r2SCAN meta-GGA run on tungsten disilicide in #139, C11b, compression ∥ [110], all other σ_ij = 0 (remark: past the first instability in r2SCAN) finished: effective elastic modulus of the slowest sound wave at a compressive strain of 16% = 56.1 GPa